Crystal, Space group, Functional, Result
Nb2W3Mo6, "C2/m, monoclinic", PET-OMAD-S (machine-learned potential), "GH 89.19 GPa; Hill-averaged Young's modulus 238.9 GPa; νH 0.339; speed of sound (longitudinal, polycrystalline) 5.401 km s⁻¹; transverse elastic wave velocity in the polycrystal 2.665 km s⁻¹; Debye temperature derived from elastic moduli 355.1 K"
Ga8Te5Se2S, "Pm, monoclinic", PET-OMAD-S+D3(BJ) (machine-learned potential), GH 19.73 GPa; Hill-averaged Young's modulus 49.72 GPa; ω_max(Γ) of the simulation cell 308.8 1/cm; energy relative to the composition-weighted average of Ga8Te5Se3 and Ga8Te5S3 in their Pm forms 1.747 meV per atom; νH 0.260
CuAgCd4Ga2Se8, "Pm, monoclinic", PET-OMAD-S+D3(BJ) (machine-learned potential), "GH 16.72 GPa; Hill-averaged Young's modulus 45.93 GPa; ω_max(Γ) of the simulation cell 254.9 1/cm; energy relative to the composition-weighted average of AgCd2GaSe4 and CuCd2GaSe4 in their Pmn21 forms 2.919 meV per atom; νH 0.373; speed of sound (longitudinal, polycrystalline) 3.751 km s⁻¹"
Ag9Cu, "P4/m, tetragonal", EAM (force field), GH 29.56 GPa; Hill-averaged Young's modulus 81.18 GPa; C11 139.2 GPa; C12 85.17 GPa; C13 96.65 GPa; C33 124.9 GPa
Zr2SiGeO8, "I-4m2, tetragonal", rigid-ion Morse (force field), GH 97.81 GPa; Hill-averaged Young's modulus 258.9 GPa; C11 477.9 GPa; C12 136.8 GPa; C13 135.3 GPa; C33 429.2 GPa
LaRhSiN, "P4/nmm, tetragonal", SevenNet-l3i5 (machine-learned potential), GH 40.74 GPa; Hill-averaged Young's modulus 111.8 GPa; C11 171.4 GPa; C12 113.0 GPa; C13 129.9 GPa; C33 277.2 GPa
Ti3NbMn4, "Pmmm, orthorhombic", GGA-PBEsol, GH 82.37 GPa; Hill-averaged Young's modulus 218.5 GPa; νH 0.326
Sc4Rh2AuCu, "R-3m, rhombohedral", PET-MAD-S 1.6 (machine-learned potential), GH 43.14 GPa; Hill-averaged Young's modulus 115.2 GPa; C11 173.2 GPa; C12 90.19 GPa; C13 86.59 GPa; C33 173.7 GPa
Ba2MgMoO6, Fm-3m, GGA-PBEsol, GH 81.45 GPa; Hill-averaged Young's modulus 203.5 GPa; C11 224.8 GPa; C12 90.35 GPa; C44 92.60 GPa; νH 0.249
Nb2W5C7, "P-6m2, hexagonal", MACE-MPA-0 (machine-learned potential), GH 194.6 GPa; Hill-averaged Young's modulus 507.9 GPa; C11 705.9 GPa; C12 294.8 GPa; C13 275.5 GPa; C33 802.6 GPa
Ag2SiSeTe2, "Cmc21, orthorhombic", MACE-MPA-0 (machine-learned potential), "GH 11.14 GPa; Hill-averaged Young's modulus 30.34 GPa; νH 0.362; speed of sound (longitudinal, polycrystalline) 3.084 km s⁻¹; transverse elastic wave velocity in the polycrystal 1.435 km s⁻¹; Debye temperature derived from elastic moduli 155.6 K"
MnFeNi2, R3m, MEAM (force field), GH 61.35 GPa; Hill-averaged Young's modulus 164.1 GPa; C11 278.8 GPa; C12 126.8 GPa; C13 106.7 GPa; C33 273.8 GPa
ZrGe2N4, "Cc, monoclinic", SevenNet-0 (machine-learned potential), GH 59.62 GPa; Hill-averaged Young's modulus 151.2 GPa; νH 0.268
Li2BaCaBi2, "C2/m, monoclinic", GGA-PBEsol, "GH 26.37 GPa; Hill-averaged Young's modulus 62.33 GPa; νH 0.182; speed of sound (longitudinal, polycrystalline) 3.380 km s⁻¹; transverse elastic wave velocity in the polycrystal 2.108 km s⁻¹; Debye temperature derived from elastic moduli 226.6 K"
Sr2Zn3, Cmce, PET-MAD-S 1.6 (machine-learned potential), "GH 14.41 GPa; Hill-averaged Young's modulus 37.90 GPa; νH 0.315; speed of sound (longitudinal, polycrystalline) 3.347 km s⁻¹; transverse elastic wave velocity in the polycrystal 1.740 km s⁻¹; Debye temperature derived from elastic moduli 195.9 K"
Al3GaSe4TeS, "Pm, monoclinic", PET-OMat-S+D3(BJ) (machine-learned potential), "GH 19.17 GPa; Hill-averaged Young's modulus 46.64 GPa; ω_max(Γ) of the simulation cell 466.9 1/cm; energy relative to the composition-weighted average of Ga4Se4TeS and Al4Se4TeS in their Pmm2 forms 0.670 meV per atom; νH 0.217; speed of sound (longitudinal, polycrystalline) 3.720 km s⁻¹"
Ca2Zn7Cu5Ge4, "Fmm2, orthorhombic", PET-OMat-S (machine-learned potential), "GH 31.22 GPa; Hill-averaged Young's modulus 81.82 GPa; ω_max(Γ) of the simulation cell 236.5 1/cm; energy relative to the composition-weighted average of CaCu6Ge2 and CaZn6Ge2 in their P4/mmm forms -32.92 meV per atom; νH 0.310; speed of sound (longitudinal, polycrystalline) 4.199 km s⁻¹"
Ac2Cu2O5, "C2/m, monoclinic", MACE-MPA-0 (machine-learned potential), "GH 44.50 GPa; Hill-averaged Young's modulus 117.0 GPa; νH 0.315; speed of sound (longitudinal, polycrystalline) 4.591 km s⁻¹; transverse elastic wave velocity in the polycrystal 2.386 km s⁻¹; Debye temperature derived from elastic moduli 318.1 K"
InGa7P5As3, "Cm, monoclinic", GFN1-xTB (tight binding), "GH 34.76 GPa; Hill-averaged Young's modulus 88.71 GPa; νH 0.276; theoretical Vickers hardness (Hv, empirical model) 5.248 GPa"
SrHBr2, "Pm, monoclinic", PET-OMAD-S+D3(BJ) (machine-learned potential), "GH 12.39 GPa; Hill-averaged Young's modulus 32.01 GPa; ω_max(Γ) of the simulation cell 4095 1/cm; νH 0.292; speed of sound (longitudinal, polycrystalline) 3.129 km s⁻¹; transverse elastic wave velocity in the polycrystal 1.697 km s⁻¹"
Co2Pd3Ni2, R3m, EAM (force field), GH 58.52 GPa; Hill-averaged Young's modulus 157.4 GPa; C11 261.4 GPa; C12 128.6 GPa; C13 114.0 GPa; C33 287.7 GPa
MgCd3Zn2Te5S, Cm, PET-OMat-S (machine-learned potential), "GH 15.25 GPa; Hill-averaged Young's modulus 40.36 GPa; ω_max(Γ) of the simulation cell 264.8 1/cm; energy relative to the composition-weighted average of MgCd3Zn2S6 and MgCd3Zn2Te6 in their Cm forms 41.18 meV per atom; νH 0.323; speed of sound (longitudinal, polycrystalline) 3.399 km s⁻¹"
Ta6Nb, "R-3, rhombohedral", SevenNet-0 (machine-learned potential), GH 10.72 GPa; Hill-averaged Young's modulus 31.59 GPa; C11 207.5 GPa; C12 184.2 GPa; C13 188.7 GPa; C33 203.7 GPa
Y6Pd4MgGa, "I4/mmm, tetragonal", SevenNet-l3i5 (machine-learned potential), "GH 16.82 GPa; Hill-averaged Young's modulus 46.67 GPa; ω_max(Γ) of the simulation cell 207.2 1/cm; energy relative to the composition-weighted average of Y3Pd2Mg and Y3Pd2Ga in their P4/mmm forms 1.675 meV per atom; νH 0.388; speed of sound (longitudinal, polycrystalline) 3.791 km s⁻¹"